First-principles data

Sb3Ga2PAs4 (R3m) | PET-OMat-S (machine-learned potential) (remark: doubtful: the cells may differ in a second way, such as a distortion that only some of them made, so their differences needn't come from the stated change; without LO-TO splitting) | highest zone-center phonon: 256 cm-1
PbMgAs2 (P3m1) | PET-OMAD-S (machine-learned potential) (remark: without LO-TO splitting) | highest zone-center phonon: 312 cm-1